Relaxed structures from a DFT study of In on Si's site at the Si core of the Frank partial of vacancy type in SiC (P63mc)

They can include metastable forms and reference structures, such as a clean host or a free molecule. Learned potentials proposed many of the starting structures, and made any amorphous part.

The defect in the perfect supercell (C384InSi383, charge +2, net moment 1 μB), relaxed in r2SCAN:
768
Lattice="15.992 -20.1532 0 15.992 20.1532 0 0 0 12.3107" pbc="T T T"
C 10.662 -13.226 0
C 15.992 -13.22 -0.001
Si 14.214 -12.591 -0.001
C 8.886 -10.703 0
C 14.215 -10.698 0
C 19.546 -10.698 0
Si 10.662 -10.077 0.001
Si 15.993 -10.074 0.001
Si 21.323 -10.076 0.001
C 10.663 -8.189 -0.001
C 15.993 -8.187 0
C 21.322 -8.188 0.001
Si 7.114 -7.564 -0.001
Si 12.44 -7.557 0
Si 17.769 -7.556 0.001
Si 23.099 -7.558 0.002
C 12.441 -5.663 -0.001
C 17.769 -5.662 0
C 23.098 -5.664 0.001
Si 15.993 -5.038 -0.001
Si 21.321 -5.039 0
Si 26.65 -5.041 0
C 10.668 -3.152 -0.001
C 15.993 -3.151 0
C 21.321 -3.151 0.001
C 26.647 -3.152 0.001
Si 14.217 -2.519 -0.001
Si 19.545 -2.519 0
Si 24.87 -2.519 0.001
C 3.557 -0.625 0.003
C 8.887 -0.625 -0.001
C 14.216 -0.626 0
C 19.546 -0.626 0.001
C 24.875 -0.625 0.001
C 30.208 -0.623 -0.001
Si 5.336 0.003 0
Si 10.664 -0.001 0
Si 15.993 -0.001 0.001
Si 21.322 -0.001 0.002
Si 26.651 0.002 0.002
C 5.335 1.892 -0.001
C 10.663 1.887 -0.001
C 15.993 1.886 0
C 21.323 1.886 0
C 26.653 1.889 0.001
Si 7.111 2.522 -0.001
Si 12.44 2.518 0.001
Si 17.77 2.517 0.001
Si 23.099 2.519 0.001
Si 28.43 2.523 0.001
C 7.11 4.415 -0.001
C 12.439 4.411 0
C 17.769 4.41 0
C 23.1 4.412 0
C 28.431 4.417 -0.001
Si 10.662 5.036 -0.001
Si 15.992 5.034 -0.001
Si 21.323 5.035 -0.001
Si 26.653 5.039 -0.001
C 10.661 6.923 0.001
C 15.992 6.921 0
C 21.324 6.923 0
Si 8.884 7.556 -0.001
Si 14.215 7.552 0
Si 19.546 7.552 -0.001
Si 24.877 7.556 -0.001
C 14.215 9.446 0.001
C 19.548 9.446 0
C 8.884 9.45 0.001
Si 10.661 10.072 0.001
Si 15.993 10.067 0.001
C 10.66 11.961 0.001
Si 12.436 12.589 0.001
C 12.436 14.485 0
Si 15.101 -17.616 1.539
C 15.102 -15.726 1.538
Si 13.325 -15.108 1.538
Si 18.66 -15.106 1.538
C 13.326 -13.222 1.539
C 18.659 -13.22 1.539
Si 11.549 -12.594 1.538
Si 16.881 -12.59 1.538
C 11.55 -10.7 1.539
C 16.881 -10.697 1.539
C 22.211 -10.7 1.539
Si 7.998 -10.081 1.54
Si 13.327 -10.075 1.54
Si 18.658 -10.075 1.54
C 7.999 -8.193 1.538
C 13.328 -8.188 1.539
C 18.658 -8.187 1.539
C 23.987 -8.19 1.54
Si 9.777 -7.56 1.539
Si 15.105 -7.556 1.54
Si 20.434 -7.557 1.54
Si 25.763 -7.56 1.54
C 9.779 -5.665 1.538
C 15.105 -5.663 1.539
C 20.434 -5.663 1.539
C 25.763 -5.665 1.54
Si 8.002 -5.042 1.537
Si 13.329 -5.039 1.538
Si 18.657 -5.039 1.538
Si 23.986 -5.04 1.539
C 2.894 -3.244 1.532
C 8.009 -3.154 1.538
C 13.33 -3.151 1.539
C 18.657 -3.151 1.539
C 23.984 -3.152 1.54
C 29.314 -3.152 1.541
Si 6.235 -2.52 1.536
Si 11.554 -2.519 1.538
Si 16.881 -2.519 1.538
Si 22.208 -2.519 1.539
Si 27.534 -2.518 1.541
C 6.223 -0.626 1.538
C 11.552 -0.626 1.539
C 16.881 -0.626 1.539
C 22.21 -0.626 1.54
C 27.54 -0.625 1.54
C 0.887 -0.398 1.538
Si 8 0 1.539
Si 13.329 -0.001 1.539
Si 18.658 -0.001 1.54
Si 23.987 0 1.54
Si 29.319 0.001 1.541
Si 2.676 0.051 1.538
C 2.686 1.929 1.538
C 7.998 1.888 1.538
C 13.328 1.886 1.539
C 18.658 1.886 1.539
C 23.988 1.887 1.539
C 29.319 1.89 1.539
Si 4.455 2.54 1.539
Si 9.775 2.519 1.539
Si 15.105 2.517 1.54
Si 20.434 2.518 1.54
Si 25.764 2.52 1.54
C 4.45 4.429 1.538
C 9.774 4.412 1.538
C 15.104 4.41 1.539
C 20.435 4.411 1.539
C 25.765 4.414 1.539
Si 7.997 5.039 1.538
Si 13.327 5.034 1.538
Si 18.658 5.034 1.538
Si 23.988 5.037 1.538
C 7.996 6.926 1.539
C 13.326 6.922 1.539
C 18.658 6.922 1.539
C 23.989 6.924 1.539
Si 6.22 7.56 1.538
Si 11.549 7.554 1.538
Si 16.881 7.551 1.538
Si 22.212 7.553 1.538
C 11.549 9.448 1.54
C 16.881 9.445 1.539
C 22.213 9.447 1.539
Si 7.996 10.075 1.54
Si 13.326 10.069 1.54
Si 18.659 10.068 1.54
C 13.325 11.958 1.54
C 18.662 11.957 1.539
Si 15.101 12.586 1.54
Si 20.45 12.572 1.539
C 15.1 14.481 1.54
C 20.468 14.451 1.537
Si 13.325 15.111 1.54
Si 18.694 15.079 1.537
In 16.887 17.647 1.545
Si 15.985 -20.102 3.085
C 15.981 -18.223 3.095
Si 17.77 -17.616 3.079
C 17.77 -15.726 3.078
Si 15.991 -15.106 3.079
C 10.662 -13.226 3.078
C 15.992 -13.22 3.078
C 21.324 -13.222 3.079
Si 14.214 -12.591 3.077
Si 19.547 -12.591 3.078
C 8.886 -10.703 3.078
C 14.215 -10.698 3.078
C 19.546 -10.698 3.078
Si 10.662 -10.077 3.078
Si 15.993 -10.074 3.079
Si 21.323 -10.076 3.079
C 10.663 -8.189 3.078
C 15.992 -8.187 3.078
C 21.322 -8.188 3.078
Si 7.114 -7.564 3.079
Si 12.44 -7.557 3.078
Si 17.769 -7.556 3.079
Si 23.099 -7.558 3.079
C 7.119 -5.67 3.079
C 12.441 -5.663 3.077
C 17.769 -5.662 3.078
C 23.098 -5.664 3.078
Si 5.343 -5.048 3.077
Si 10.665 -5.039 3.077
Si 15.993 -5.038 3.077
Si 21.321 -5.039 3.078
Si 26.65 -5.041 3.079
C 5.372 -3.158 3.09
C 10.668 -3.152 3.078
C 15.993 -3.151 3.078
C 21.321 -3.151 3.078
C 26.646 -3.152 3.08
Si 3.595 -2.523 3.083
Si 8.893 -2.519 3.078
Si 14.217 -2.519 3.077
Si 19.545 -2.519 3.077
Si 24.87 -2.519 3.078
C 3.556 -0.625 3.073
C 8.887 -0.625 3.078
C 14.216 -0.626 3.078
C 19.546 -0.626 3.078
C 24.875 -0.625 3.079
C 30.207 -0.624 3.082
Si 5.335 0.003 3.077
Si 10.664 -0.001 3.078
Si 15.993 -0.001 3.078
Si 21.322 -0.001 3.079
Si 26.651 0.001 3.079
C 5.334 1.891 3.077
C 10.663 1.887 3.078
C 15.993 1.886 3.078
C 21.323 1.886 3.078
C 26.653 1.888 3.078
Si 7.111 2.521 3.079
Si 12.44 2.518 3.078
Si 17.77 2.517 3.078
Si 23.099 2.519 3.079
Si 28.43 2.523 3.079
C 7.11 4.415 3.078
C 12.439 4.411 3.078
C 17.769 4.41 3.078
C 23.1 4.412 3.078
C 28.431 4.417 3.078
Si 5.334 5.045 3.078
Si 10.662 5.036 3.077
Si 15.992 5.034 3.077
Si 21.323 5.035 3.077
Si 26.653 5.039 3.077
C 10.661 6.923 3.078
C 15.992 6.921 3.078
C 21.324 6.923 3.078
Si 8.884 7.556 3.077
Si 14.215 7.552 3.077
Si 19.546 7.552 3.077
Si 24.877 7.556 3.077
C 14.215 9.446 3.078
C 19.547 9.446 3.078
C 8.884 9.45 3.078
Si 10.66 10.072 3.079
Si 15.993 10.067 3.079
Si 21.326 10.066 3.081
C 10.659 11.961 3.079
C 15.991 11.956 3.08
C 21.329 11.952 3.082
Si 12.436 12.589 3.079
Si 17.771 12.588 3.08
C 12.436 14.485 3.079
C 17.77 14.483 3.077
Si 15.975 15.078 3.105
Si 14.182 17.631 3.108
C 15.872 16.91 3.269
Si 15.097 -17.611 4.626
C 15.1 -15.723 4.622
Si 13.323 -15.107 4.617
Si 18.658 -15.108 4.616
C 13.325 -13.222 4.617
C 18.659 -13.222 4.617
Si 11.549 -12.593 4.616
Si 16.881 -12.59 4.616
C 11.55 -10.7 4.617
C 16.881 -10.697 4.617
C 22.211 -10.7 4.618
Si 7.998 -10.081 4.618
Si 13.327 -10.075 4.617
Si 18.658 -10.075 4.618
C 8 -8.192 4.618
C 13.328 -8.188 4.617
C 18.657 -8.187 4.617
C 23.987 -8.19 4.617
Si 9.777 -7.559 4.617
Si 15.105 -7.556 4.617
Si 20.434 -7.557 4.617
Si 25.763 -7.561 4.618
C 9.778 -5.665 4.617
C 15.105 -5.663 4.616
C 20.434 -5.663 4.617
C 25.762 -5.666 4.617
Si 8.003 -5.041 4.618
Si 13.329 -5.039 4.616
Si 18.657 -5.039 4.616
Si 23.984 -5.04 4.617
C 2.666 -3.152 4.613
C 8.011 -3.153 4.62
C 13.33 -3.151 4.617
C 18.657 -3.151 4.617
C 23.984 -3.152 4.617
C 29.281 -3.158 4.642
Si 6.238 -2.518 4.625
Si 11.554 -2.519 4.616
Si 16.881 -2.519 4.616
Si 22.207 -2.519 4.616
Si 27.519 -2.518 4.625
C 0.884 -0.624 4.614
C 6.223 -0.624 4.617
C 11.552 -0.626 4.617
C 16.881 -0.626 4.617
C 22.21 -0.626 4.617
C 27.537 -0.624 4.619
Si 2.665 0 4.613
Si 8 0.001 4.617
Si 13.329 -0.001 4.617
Si 18.658 -0.001 4.617
Si 23.986 0 4.618
Si 29.316 0.004 4.62
C 2.665 1.89 4.614
C 7.998 1.888 4.617
C 13.328 1.886 4.616
C 18.658 1.886 4.617
C 23.987 1.887 4.617
C 29.316 1.892 4.619
Si 4.444 2.522 4.616
Si 9.775 2.519 4.617
Si 15.105 2.517 4.617
Si 20.434 2.517 4.617
Si 25.764 2.52 4.617
C 4.443 4.416 4.615
C 9.774 4.412 4.616
C 15.104 4.41 4.616
C 20.435 4.411 4.616
C 25.765 4.414 4.616
Si 7.997 5.038 4.616
Si 13.327 5.034 4.616
Si 18.658 5.034 4.616
Si 23.988 5.037 4.616
C 7.996 6.926 4.617
C 13.326 6.922 4.617
C 18.658 6.921 4.617
C 23.989 6.924 4.617
Si 6.22 7.559 4.617
Si 11.549 7.552 4.616
Si 16.881 7.551 4.616
Si 22.212 7.553 4.617
C 11.547 9.446 4.617
C 16.882 9.445 4.617
C 22.214 9.446 4.619
Si 7.996 10.075 4.618
Si 13.324 10.065 4.618
Si 18.659 10.069 4.618
C 13.319 11.951 4.619
C 18.659 11.958 4.617
Si 15.097 12.571 4.628
Si 20.438 12.589 4.617
C 15.086 14.45 4.641
C 20.438 14.486 4.615
Si 13.318 15.105 4.623
Si 18.658 15.111 4.613
Si 16.871 17.633 4.646
Si 15.989 -20.148 6.155
C 15.99 -18.26 6.156
Si 17.769 -17.63 6.155
C 17.768 -15.736 6.154
Si 15.992 -15.106 6.156
C 10.661 -13.226 6.155
C 15.993 -13.22 6.157
C 21.323 -13.226 6.156
Si 14.215 -12.592 6.155
Si 19.547 -12.592 6.155
C 8.886 -10.703 6.156
C 14.216 -10.699 6.156
C 19.546 -10.699 6.156
Si 10.663 -10.077 6.156
Si 15.993 -10.074 6.156
Si 21.323 -10.076 6.157
C 10.663 -8.189 6.156
C 15.993 -8.187 6.155
C 21.322 -8.188 6.156
Si 7.11 -7.56 6.156
Si 12.44 -7.557 6.156
Si 17.77 -7.556 6.156
Si 23.098 -7.558 6.156
C 7.111 -5.665 6.155
C 12.441 -5.663 6.155
C 17.77 -5.662 6.155
C 23.097 -5.664 6.156
Si 5.334 -5.041 6.153
Si 10.665 -5.039 6.155
Si 15.993 -5.038 6.155
Si 21.32 -5.039 6.155
Si 26.645 -5.042 6.158
C 5.336 -3.152 6.155
C 10.668 -3.151 6.156
C 15.994 -3.151 6.155
C 21.32 -3.151 6.156
C 26.637 -3.153 6.163
Si 3.559 -2.518 6.153
Si 8.894 -2.519 6.157
Si 14.218 -2.519 6.154
Si 19.544 -2.519 6.155
Si 24.864 -2.518 6.158
C 3.555 -0.624 6.154
C 8.888 -0.625 6.156
C 14.217 -0.626 6.155
C 19.545 -0.626 6.156
C 24.873 -0.625 6.157
C 30.205 -0.625 6.157
Si 5.333 0.002 6.155
Si 10.665 0 6.156
Si 15.993 -0.001 6.156
Si 21.322 -0.001 6.156
Si 26.649 0.002 6.158
C 5.331 1.889 6.154
C 10.663 1.887 6.155
C 15.993 1.886 6.155
C 21.323 1.886 6.155
C 26.651 1.889 6.157
Si 7.109 2.52 6.155
Si 12.44 2.518 6.156
Si 17.77 2.517 6.156
Si 23.099 2.519 6.156
Si 28.427 2.523 6.157
C 7.108 4.414 6.155
C 12.439 4.411 6.155
C 17.77 4.41 6.155
C 23.1 4.412 6.155
C 28.429 4.416 6.156
Si 5.331 5.04 6.154
Si 10.662 5.035 6.155
Si 15.992 5.033 6.154
Si 21.323 5.035 6.155
Si 26.652 5.039 6.155
C 10.661 6.923 6.156
C 15.992 6.921 6.155
C 21.323 6.922 6.156
Si 8.884 7.556 6.155
Si 14.215 7.551 6.155
Si 19.547 7.553 6.155
Si 24.877 7.556 6.155
C 8.883 9.45 6.156
C 14.215 9.445 6.156
C 19.548 9.447 6.156
Si 10.66 10.071 6.157
Si 15.994 10.063 6.158
Si 21.325 10.072 6.156
C 15.994 11.949 6.16
C 10.658 11.96 6.156
C 21.325 11.961 6.155
Si 12.434 12.586 6.158
Si 17.77 12.588 6.156
C 12.428 14.482 6.161
C 17.768 14.485 6.154
Si 15.989 15.103 6.159
C 15.982 16.994 6.183
Si 14.205 17.634 6.161
Si 15.103 -17.628 7.695
C 15.103 -15.735 7.694
Si 13.325 -15.111 7.693
Si 18.657 -15.112 7.693
C 13.327 -13.224 7.694
C 18.658 -13.224 7.694
Si 11.55 -12.594 7.693
Si 16.882 -12.59 7.693
C 11.551 -10.701 7.694
C 16.882 -10.697 7.694
C 22.211 -10.701 7.695
Si 7.998 -10.079 7.695
Si 13.328 -10.076 7.695
Si 18.658 -10.074 7.695
C 7.998 -8.191 7.694
C 13.328 -8.188 7.694
C 18.658 -8.187 7.694
C 23.985 -8.191 7.695
Si 9.775 -7.558 7.694
Si 15.105 -7.556 7.695
Si 20.434 -7.557 7.695
Si 25.761 -7.562 7.696
C 9.776 -5.664 7.693
C 15.105 -5.663 7.694
C 20.434 -5.663 7.695
C 25.758 -5.667 7.695
Si 7.999 -5.04 7.692
Si 13.329 -5.039 7.693
Si 18.657 -5.038 7.694
Si 23.982 -5.04 7.695
C 2.668 -3.152 7.693
C 8.001 -3.151 7.693
C 13.331 -3.151 7.694
C 18.657 -3.151 7.695
C 23.979 -3.152 7.696
C 29.307 -3.156 7.696
Si 6.224 -2.519 7.692
Si 11.556 -2.519 7.693
Si 16.881 -2.519 7.694
Si 22.204 -2.519 7.695
Si 27.53 -2.519 7.695
C 0.889 -0.623 7.694
C 6.221 -0.625 7.693
C 11.553 -0.625 7.694
C 16.881 -0.626 7.695
C 22.209 -0.626 7.695
C 27.539 -0.625 7.695
Si 2.667 0.003 7.694
Si 7.999 0.001 7.694
Si 13.329 -0.001 7.695
Si 18.658 -0.001 7.695
Si 23.985 0.001 7.696
Si 29.316 0.003 7.695
C 2.665 1.89 7.693
C 7.997 1.888 7.694
C 13.328 1.886 7.694
C 18.658 1.886 7.694
C 23.986 1.887 7.695
C 29.317 1.89 7.694
Si 4.443 2.522 7.694
Si 9.774 2.519 7.694
Si 15.105 2.517 7.695
Si 20.434 2.517 7.695
Si 25.762 2.521 7.695
C 4.442 4.415 7.694
C 9.773 4.412 7.694
C 15.104 4.41 7.694
C 20.435 4.41 7.694
C 25.764 4.414 7.694
Si 7.996 5.037 7.693
Si 13.327 5.034 7.693
Si 18.658 5.033 7.693
Si 23.987 5.037 7.693
C 7.996 6.925 7.694
C 13.326 6.921 7.695
C 18.659 6.921 7.694
C 23.988 6.925 7.694
Si 16.882 7.549 7.694
Si 6.219 7.558 7.694
Si 11.55 7.553 7.694
Si 22.212 7.555 7.693
C 11.549 9.447 7.695
C 16.884 9.441 7.695
C 22.213 9.449 7.694
Si 7.995 10.074 7.695
Si 13.326 10.067 7.695
Si 18.659 10.069 7.695
C 13.324 11.956 7.695
C 18.659 11.959 7.694
Si 15.102 12.582 7.695
Si 20.437 12.592 7.694
C 15.098 14.478 7.695
C 20.436 14.488 7.693
Si 13.321 15.108 7.695
Si 18.658 15.111 7.692
Si 16.887 17.639 7.693
Si 15.99 -20.147 9.234
C 15.99 -18.26 9.232
Si 17.769 -17.629 9.233
C 17.768 -15.736 9.232
Si 15.991 -15.106 9.23
C 10.661 -13.226 9.233
C 15.993 -13.22 9.232
C 21.323 -13.226 9.233
Si 14.215 -12.592 9.232
Si 19.547 -12.592 9.232
C 8.886 -10.703 9.232
C 14.216 -10.698 9.233
C 19.546 -10.699 9.233
Si 10.663 -10.077 9.233
Si 15.993 -10.074 9.234
Si 21.323 -10.076 9.234
C 10.663 -8.189 9.232
C 15.993 -8.187 9.233
C 21.322 -8.188 9.233
Si 7.111 -7.56 9.233
Si 12.441 -7.557 9.233
Si 17.77 -7.556 9.234
Si 23.098 -7.558 9.235
C 7.111 -5.665 9.232
C 12.441 -5.663 9.232
C 17.769 -5.662 9.233
C 23.097 -5.664 9.235
Si 5.334 -5.041 9.231
Si 10.665 -5.039 9.23
Si 15.993 -5.038 9.232
Si 21.32 -5.039 9.233
Si 26.645 -5.042 9.232
C 5.337 -3.152 9.23
C 10.668 -3.151 9.231
C 15.994 -3.151 9.233
C 21.32 -3.151 9.235
C 26.639 -3.154 9.23
Si 3.561 -2.518 9.23
Si 8.894 -2.518 9.228
Si 14.218 -2.519 9.232
Si 19.544 -2.519 9.233
Si 24.865 -2.518 9.232
C 3.555 -0.624 9.232
C 8.888 -0.625 9.232
C 14.217 -0.626 9.233
C 19.545 -0.626 9.234
C 24.873 -0.625 9.234
C 30.205 -0.625 9.233
Si 5.334 0.002 9.233
Si 10.665 0 9.233
Si 15.993 -0.001 9.234
Si 21.322 -0.001 9.235
Si 26.65 0.002 9.234
C 5.331 1.889 9.232
C 10.663 1.887 9.232
C 15.993 1.886 9.233
C 21.323 1.886 9.233
C 26.651 1.889 9.233
Si 7.109 2.52 9.233
Si 12.44 2.518 9.233
Si 17.77 2.517 9.234
Si 23.099 2.519 9.234
Si 28.427 2.523 9.233
C 7.108 4.414 9.233
C 12.439 4.411 9.233
C 17.77 4.41 9.233
C 23.1 4.412 9.233
C 28.428 4.416 9.232
Si 5.331 5.04 9.232
Si 10.662 5.035 9.232
Si 15.992 5.033 9.232
Si 21.323 5.035 9.232
Si 26.652 5.039 9.232
C 10.661 6.923 9.233
C 15.992 6.921 9.233
C 21.323 6.923 9.233
Si 8.884 7.556 9.232
Si 14.215 7.551 9.232
Si 19.547 7.553 9.232
Si 24.877 7.556 9.232
C 8.883 9.45 9.233
C 14.215 9.445 9.234
C 19.548 9.447 9.233
Si 10.66 10.071 9.234
Si 15.995 10.063 9.232
Si 21.325 10.072 9.233
C 15.995 11.949 9.229
C 10.658 11.96 9.233
C 21.325 11.961 9.232
Si 12.434 12.586 9.233
Si 17.77 12.588 9.233
C 12.429 14.482 9.23
C 17.769 14.485 9.232
Si 15.99 15.103 9.228
C 15.983 16.994 9.206
Si 14.207 17.635 9.229
C 15.087 14.451 10.747
Si 16.879 17.636 10.739
Si 15.097 -17.611 10.763
C 15.1 -15.723 10.765
Si 13.323 -15.107 10.769
Si 18.658 -15.108 10.77
C 13.325 -13.221 10.771
C 18.659 -13.222 10.771
Si 11.549 -12.593 10.771
Si 16.881 -12.59 10.771
C 11.55 -10.7 10.772
C 16.881 -10.697 10.772
C 22.211 -10.7 10.772
Si 7.998 -10.081 10.772
Si 13.327 -10.075 10.772
Si 18.658 -10.075 10.773
C 8 -8.192 10.77
C 13.328 -8.188 10.771
C 18.657 -8.187 10.772
C 23.987 -8.19 10.773
Si 9.777 -7.559 10.771
Si 15.105 -7.556 10.773
Si 20.434 -7.557 10.773
Si 25.763 -7.561 10.774
C 9.778 -5.665 10.77
C 15.105 -5.662 10.772
C 20.434 -5.663 10.773
C 25.762 -5.666 10.773
Si 8.003 -5.041 10.767
Si 13.329 -5.039 10.771
Si 18.657 -5.039 10.772
Si 23.984 -5.04 10.772
C 2.67 -3.152 10.77
C 8.012 -3.153 10.766
C 13.33 -3.151 10.771
C 18.657 -3.151 10.773
C 23.984 -3.152 10.773
C 29.286 -3.158 10.75
Si 6.24 -2.518 10.759
Si 11.554 -2.519 10.77
Si 16.881 -2.519 10.772
Si 22.207 -2.519 10.773
Si 27.52 -2.517 10.767
C 0.886 -0.622 10.774
C 6.224 -0.624 10.769
C 11.552 -0.626 10.771
C 16.881 -0.626 10.772
C 22.21 -0.626 10.773
C 27.538 -0.624 10.772
Si 2.667 0.001 10.774
Si 8.001 0.001 10.771
Si 13.329 -0.001 10.772
Si 18.658 -0.001 10.773
Si 23.986 0 10.774
Si 29.317 0.005 10.772
C 2.665 1.891 10.772
C 7.999 1.888 10.771
C 13.328 1.886 10.772
C 18.658 1.886 10.772
C 23.988 1.887 10.772
C 29.316 1.893 10.77
Si 4.444 2.523 10.772
Si 9.775 2.519 10.772
Si 15.105 2.517 10.773
Si 20.434 2.518 10.773
Si 25.764 2.52 10.773
C 4.443 4.417 10.772
C 9.774 4.412 10.771
C 15.104 4.41 10.772
C 20.435 4.411 10.772
C 25.765 4.414 10.772
Si 7.997 5.038 10.77
Si 13.327 5.034 10.771
Si 18.658 5.034 10.771
Si 23.988 5.037 10.771
C 7.996 6.926 10.772
C 13.326 6.922 10.772
C 18.658 6.921 10.772
C 23.989 6.924 10.772
Si 6.22 7.56 10.77
Si 11.549 7.552 10.771
Si 16.881 7.551 10.771
Si 22.212 7.553 10.77
C 11.547 9.446 10.773
C 16.882 9.445 10.772
C 22.214 9.446 10.77
Si 7.996 10.075 10.773
Si 13.324 10.065 10.773
Si 18.66 10.069 10.772
C 13.32 11.951 10.771
C 18.66 11.957 10.771
Si 15.097 12.57 10.763
Si 20.438 12.589 10.771
C 20.438 14.486 10.771
Si 13.318 15.104 10.767
Si 18.659 15.11 10.771
C 15.872 16.906 12.106
Si 15.987 -20.1 12.304
C 15.981 -18.223 12.293
Si 17.77 -17.616 12.309
C 17.77 -15.726 12.309
Si 15.99 -15.106 12.307
C 21.324 -13.222 12.309
Si 19.547 -12.591 12.309
C 7.119 -5.67 12.307
Si 5.343 -5.048 12.307
Si 10.665 -5.039 12.309
C 5.374 -3.157 12.294
Si 3.599 -2.523 12.299
Si 8.893 -2.519 12.307
Si 5.334 5.045 12.308
Si 21.326 10.066 12.309
C 15.991 11.956 12.309
C 21.329 11.952 12.305
Si 17.772 12.586 12.309
C 17.772 14.481 12.309
Si 15.978 15.072 12.286
Si 14.181 17.635 12.289
